Computed values

Crystal & Symmetry & Method & Remark & Net magnetic moment [μB per atom] \\
\hline
monoclinic EuZn₇Ni₈(CN)₃₂ & C2, #5 & r2SCAN & the magnetic order is undecided & 0.1 \\
Zr15GeO32 & P1 & r2SCAN & - & 0.0 \\
rhombohedral InNbO₃ & R3m, #160 & r²SCAN+rVV10 & - & 0.0 \\
tetragonal Ni₂GaBi & P4/nmm, #129 & r2SCAN & - & 0.0 \\
Mn3Pd5CuPb & P4/mmm & r2SCAN & - & 0.0 \\
monoclinic Y₅AlSi₆O₂₁ & C2, #5 & PBEsol & - & 0.0 \\
NaMgAl3TiSi2O12 & C2 & r2SCAN & - & 0.0 \\
orthorhombic Sc₂ZrO₄ & Cmcm, #63 & r2SCAN & - & 0.0 \\